TiSiCO$_{6}$ (space group P2) / LDA+U / electron effective mass m*: 2.72 m₀
ordered Mg$_{0.5}$Zn$_{0.5}$Se (space group P6$_{3}$mc) / GGA-PBE / electron effective mass m*: 0.13 m₀
Mg2CdHg3Te6 (space group C2) / r²SCAN / electron effective mass m*: 0.07 m₀
HfSnGe$_{4}$Si$_{2}$O$_{16}$ (space group Cm) / r²SCAN / electron effective mass m*: 0.33 m₀
Zn$_{2}$SnSiO$_{6}$ (space group R3) / SCAN / electron effective mass m*: 0.27 m₀
HfZrBr$_{4}$Cl$_{4}$ (space group P2) / LDA (remark: doubtful) / electron effective mass m*: 3.76 m₀
BaSr$_{3}$Sn$_{4}$O$_{12}$ (space group Pmm2) / GGA-PBEsol / electron effective mass m*: 0.33 m₀
gamma-GaSe (space group R3m), two-dimensional crystal, N = 2 layers / LDA / electron effective mass m*: 0.13 m₀